Computed values

MgZnSn2As4 [I-4], Al on Zn's site, in the growth that favours it most by r²SCAN+rVV10 with HSE06 band edges => formation energy with the Fermi level at midgap -0.03 eV
chalcopyrite AgGaSe2, vacancy on the Se sublattice, at the defect's most favorable μ limit by r²SCAN with HSE06 band edges => formation energy with the Fermi level at midgap 1.90 eV
Ca9CdO10 [C2/m], La substitutional on Ca, Wyckoff position 4h (0, 0.3, 0.5), at the chemical potential limit most favourable to the defect by r²SCAN with HSE06 band edges (remark: further charges may be stable) => formation energy with the Fermi level at midgap 0.52 eV
CdSe [P6_3mc], In substitutional on Cd, 2b site at fractional coordinates 1/3, 2/3, 0.25, optimal growth conditions for forming this defect by r²SCAN+rVV10 with HSE06 band edges => formation energy with the Fermi level at midgap -0.46 eV
Ge4Se3S [P-1], Zr on Ge's site, site 2i at 0.24 0.62 0.62, in the growth that favours it most by r²SCAN+rVV10 with HSE06 band edges (remark: further charges may be stable) => formation energy with the Fermi level at midgap 2.38 eV
TiSn7O16 [Immm], vacancy on the Ti sublattice, at the defect's most favorable μ limit by r²SCAN with HSE06 band edges => formation energy with the Fermi level at midgap 8.59 eV
wurtzite AlAs, C substitutional on As, at the defect's most favorable μ limit by r²SCAN with HSE06 band edges => formation energy with the Fermi level at midgap 0.90 eV
YOF [P2_1/c], Tm substitutional on Y, at the defect's most favorable μ limit by r²SCAN with HSE06 band edges (remark: further charges may be stable) => formation energy with the Fermi level at midgap 0.12 eV
Cu2ZnSiTe2S2 [C2], interstitial H atom, at the defect's most favorable μ limit by r²SCAN with HSE06 band edges => formation energy with the Fermi level at midgap 1.53 eV
YAG (Y3Al5O12) [Ia-3d], Mg substitutional on Y, at the defect's most favorable μ limit by r²SCAN with HSE06 band edges (remark: further charges may be stable) => formation energy with the Fermi level at midgap 0.79 eV
CuMg2InS4 [I-42m], N substitutional on S, at the defect's most favorable μ limit by r²SCAN with HSE06 band edges (remark: further charges may be stable) => formation energy with the Fermi level at midgap 2.54 eV
Li2HPO3·H2O [P2_1/c], vacancy on the H sublattice, 4e (0.08, 0.74, 0.25), μi from equilibrium with the host's decomposition phases by r²SCAN+rVV10 with HSE06 band edges => formation energy with the Fermi level at midgap 1.56 eV
Zn2Si2AsP3 [C2], As vacancy, in the growth that favours it most by r²SCAN with HSE06 band edges => formation energy with the Fermi level at midgap 2.52 eV
Ca3AlP3 [Pnma], interstitial P, in the growth that favours it most by r²SCAN with HSE06 band edges (remark: further charges may be stable) => formation energy with the Fermi level at midgap 1.82 eV
MgPt3O6 [Cmmm], vacancy on the O sublattice, lattice site 8p, (x, y, z) = (0.21, 0.37, 0), equilibrated with the compound's predicted decomposition products by r²SCAN with HSE06 band edges => formation energy with the Fermi level at midgap 1.18 eV
ordered GeTe0.5Se0.5 [R3m], vacancy on the Ge sublattice, Wyck. 3a, frac. coords. 0 0 0.17, most defect-favoring growth limit by r²SCAN+rVV10 with HSE06 band edges => formation energy with the Fermi level at midgap -0.48 eV